DFT results

C6H10O3 (space group P-1, triclinic) was studied in r²SCAN+rVV10, where its electron effective mass m* equals 5.60 m_0. Ca6InN5 (space group P63/mcm, hexagonal) was studied in r²SCAN shifted to the HSE06 gap, where its refractive index extrapolated to infinite wavelength equals 2.29, its ε_∞ equals 5.23, its index of refraction n for 589 nm light equals 2.59, its long-wavelength Δn equals 0.135, its 589 nm birefringence equals 0.191 and its lowest photon energy with direct absorption coefficient α_dir ≥ 1 μm⁻¹ equals 1.95 eV. Ag8Au4Ge (space group Pm, monoclinic) was studied in r²SCAN, where its Fermi-level DOS projected onto Ag 4d orbitals (per eV per Ag atom) equals 0.041, its Fermi-level DOS projected onto Au 5d orbitals (per eV per Au atom) equals 0.069, its Fermi-level DOS projected onto Ge 4s orbitals (per eV per Ge atom) equals 0.079 and its Fermi-level DOS projected onto Ge 4p orbitals (per eV per Ge atom) equals 0.49. Within r²SCAN, Rb2TlGa3F12 (space group R-3m, rhombohedral) is found to have an atomic volume of 15.7 A^3/atom.